Simulation summary

[DFT-LDA] orthorhombic AgAu₂ in Pnma, orthorhombic, neutral Au on the Ag site, 24-atom supercell, Au-rich conditions (remark: doubtful: it includes the strain energy of another functional's geometry): formation energy E_f = 0.0 eV
[optB88-vdW] orthorhombic HfB (100) surface in Cmcm, orthorhombic, slab thickness = 10.5 Å: average DOS within approximately ±0.2 eV of the Fermi level = 0.452 states/eV per atom
[DFT (PBEsol)] Fe15Pd in Pm-3m: average DOS within approximately ±0.4 eV of the Fermi level = 0.958 states/eV per atom, spin polarisation in the vicinity of the Fermi level = 14.25 %, highest spin magnetic moment among all atomic sites = 2.402 μB
[hybrid DFT (HSE06)] tetragonal PtFr₂H₂ (100) surface in I4/mmm, tetragonal, slab thickness = 6.6 Å: E_vac − EF = 2.5 eV
[hybrid DFT (HSE06)] Rb2PdF3Cl in Amm2, (110) surface, 5.3 Å film: computed Eg^dir = 3.648 eV
[DFT (r2SCAN)] monoclinic Al₂GaN₂P in Cm, monoclinic: average volume per atom = 14 Å^3/atom
[optPBE-vdW] cubic Al₃Fe₂Si in Fd3̄m, cubic: average DOS within approximately ±0.4 eV of the Fermi level = 0.613 states/eV per atom
[DFT (r2SCAN)] tetragonal Cu₄MgP₂ (001) surface in P4₂/mnm, tetragonal, slab thickness = 7.4 Å: surface energy = 0.9 J/m2
[MS0] hexagonal Ba₃Na₃AsSb₂ in P6̄2m, hexagonal: hole eff. mass (directional harmonic avg.) = 0.312 m₀
[r²SCAN+D3(BJ)-ATM] tetragonal TiSiSb (100) surface in P4/nmm, tetragonal, slab thickness = 5.4 Å: computed VBM–CBM gap = 0.0 eV
[AM05] La2Pt3PdSn2 in P3m1, (11-20) surface, 6.9 Å film: E_vac − EF = 3.2 eV
[HISS+SOC] monoclinic Bi₂Ba₂S₅ (110) surface in C2/m, monoclinic, slab thickness = 9.7 Å: computed Eg^dir = 1.853 eV
[hybrid DFT (HSE06)] Sr2La2MgIn3 in R3m (remark: doubtful: it includes the strain energy of another functional's geometry): heat of formation = -0.4 eV/atom
[PBEsol+DMFT] CaMn2Bi2 in P-3m1, neutral Mn vacancy, 30-atom cell: maximum long-time d-shell magnetic moment in the paramagnetic phase = 4.754 μB, largest instantaneous d-shell magnetic moment = 4.782 μB
[N12] cubic HgTe in F4̄3m, cubic, Zr substituting for Hg, 1 out of 16 (remark: doubtful: the moment doesn't fit the electron count, so bands are partly filled on this k-mesh): net spin magnetization integrated over the cell = 1 μB, highest spin magnetic moment among all atomic sites = 0.405 μB
[DFT (PBEsol)] Sc4PtAu2Zn in R-3m, (11-20) surface, 9.4 Å film: E_vac − EF = 3.7 eV
[hybrid DFT (HSE06)] trigonal TiInNaF₆ in P312, trigonal, neutral F-site vacancy, periodic cell with 27 atoms: computed occupied-unoccupied gap = 1.036 eV, net spin magnetization integrated over the cell = 1 μB, highest spin magnetic moment among all atomic sites = 0.899 μB
[r²SCAN+rVV10] PdAl2 in Fm-3m, Co substituting for Pd, 1 in 8 (remark: doubtful): ΔE_sub = 1.2 eV
[DFT (PBEsol)] Mn3Fe2Co, (010) film, about 8 Å thick (on the ordered crystal's own axes) (remark: doubtful): magnetization M = 1.5 μB per atom
[DFT (r2SCAN)] tetragonal AgPt₁₂Mg₃ in P4/mmm, tetragonal, neutral Pt-site vacancy (site 1 of 5), periodic cell with 32 atoms: average DOS within approximately ±0.4 eV of the Fermi level = 0.735 states/eV per atom
[r²SCAN+D3(BJ)] rhombohedral Zr₂HfS₃Se₃ in R3, rhombohedral, two-dimensional structure, layer count 1: hole eff. mass (directional harmonic avg.) = 0.229 m₀
[PET-OMat-S+D3(BJ) (machine-learned potential)] tetragonal SnMgK₂Te₄ (100) surface in I4̄2m, tetragonal, slab thickness = 17.1 Å: surface energy = 0.3 J/m2
[DFT (PBEsol)] matlockite-type CaHCl, neutral Cl-site vacancy, periodic cell with 48 atoms: net spin magnetization integrated over the cell = 1 μB, highest spin magnetic moment among all atomic sites = 0.031 μB
[DFT (r2SCAN)] orthorhombic AgCs₃F₄ (100) surface in Immm, orthorhombic, slab thickness = 10.1 Å: surface energy = 0.3 J/m2